Calculated properties

Crystal & Space group & Case & Method & Remark & Result \\
\hline
Si & - & defect pair of a manganese interstitial defect and boron on a lattice site (Mn$_{\mathrm{i}}$–B$_{\mathrm{Si}}$), ground-state structure at each charge state q & DFT-HSE06 & - & (+1/0) charge transition level above the VBM at -1.5% hydrostatic volume change 0.732 eV; (+1/0) charge transition level above the VBM at +1.5% hydrostatic volume change 0.799 eV; charge transition level ε(+1/0) relative to the VBM at -2% biaxial strain in the (001) plane, most favorable defect orientation 0.584 eV; charge transition level ε(+1/0) relative to the VBM at +2% biaxial strain in the (001) plane, most favorable defect orientation 0.620 eV; Fermi level above E$_V$ at which the stable charge state changes between +1 and 0, for the lowest-energy defect orientation at -1% strain under uniaxial stress along [110] 0.676 eV; Fermi level above E$_V$ at which the stable charge state changes between +1 and 0, for the lowest-energy defect orientation at +1% strain under uniaxial stress along [110] 0.732 eV \\
ordered Hf$_{0.5}$Zr$_{0.5}$O$_2$ & Pc & substitutional magnesium impurity at the hafnium site (Mg$_{\mathrm{Hf}}$), ordered alloy, ground-state structure in each charge state & DFT-HSE06 & the supercell may bias an open shell's anisotropy; not checked against measurements & (-1/-2) charge transition level above the VBM at -1.5% hydrostatic volume change 1.109 eV; (-1/-2) charge transition level above the VBM at +1.5% hydrostatic volume change 1.066 eV; (-1/-2) charge transition level above the VBM at -2% biaxial strain in the (001) plane 1.165 eV; (-1/-2) charge transition level above the VBM at +2% biaxial strain in the (001) plane 1.025 eV; Fermi level above E$_V$ at which the stable charge state changes between -1 and -2, at -1% strain under uniaxial stress along [100] 1.084 eV; Fermi level above E$_V$ at which the stable charge state changes between -1 and -2, at +1% strain under uniaxial stress along [100] 1.091 eV \\
baddeleyite-type HfO$_2$ & - & substitutional gold impurity at the hafnium site (Au$_{\mathrm{Hf}}$), ground-state structure at each charge state q & DFT-HSE06 & not checked against measurements & (+1/-1) charge transition level above the VBM at -1.5% hydrostatic volume change 1.429 eV; (+1/-1) charge transition level above the VBM at +1.5% hydrostatic volume change 1.344 eV; (+1/-1) charge transition level above the VBM at -2% biaxial strain in the (001) plane 1.709 eV; (+1/-1) charge transition level above the VBM at +2% biaxial strain in the (001) plane 1.164 eV; Fermi level above E$_V$ at which the stable charge state changes between +1 and -1, at -1% strain under uniaxial stress along [100] 1.410 eV; Fermi level above E$_V$ at which the stable charge state changes between +1 and -1, at +1% strain under uniaxial stress along [100] 1.357 eV \\
AlN & - & defect pair of a substitutional silicon impurity at the aluminum site and a substitutional oxygen impurity at the nitrogen site (Si$_{\mathrm{Al}}$–O$_{\mathrm{N}}$), ground-state structure at each charge state q & DFT-HSE06 & the pair may not be bound; its two charges lie on unlike sites or axes; not checked against measurements & (+2/0) charge transition level above the VBM at -1.5% hydrostatic volume change 3.863 eV; (+2/0) charge transition level above the VBM at +1.5% hydrostatic volume change 3.761 eV; (+2/0) charge transition level above the VBM at -2% biaxial strain in the (001) plane 4.064 eV; (+2/0) charge transition level above the VBM at +2% biaxial strain in the (001) plane 3.509 eV; Fermi level above E$_V$ at which the stable charge state changes between +2 and 0, for the lowest-energy defect orientation at -1% strain under uniaxial stress along [100] 3.836 eV; Fermi level above E$_V$ at which the stable charge state changes between +2 and 0, for the lowest-energy defect orientation at +1% strain under uniaxial stress along [100] 3.738 eV \\
4H-SiC & - & substitutional cadmium impurity at the silicon site (Cd$_{\mathrm{Si}}$), ground-state structure at each charge state q & DFT-HSE06 & its two charges lie on unlike sites or axes; not checked against measurements & (-1/-2) charge transition level above the VBM at -1.5% hydrostatic volume change 1.485 eV; (-1/-2) charge transition level above the VBM at +1.5% hydrostatic volume change 1.448 eV; (-1/-2) charge transition level above the VBM at -2% biaxial strain in the (001) plane 1.493 eV; (-1/-2) charge transition level above the VBM at +2% biaxial strain in the (001) plane 1.287 eV; Fermi level above E$_V$ at which the stable charge state changes between -1 and -2, for the lowest-energy defect orientation at -1% strain under uniaxial stress along [100] 1.446 eV; Fermi level above E$_V$ at which the stable charge state changes between -1 and -2, for the lowest-energy defect orientation at +1% strain under uniaxial stress along [100] 1.448 eV \\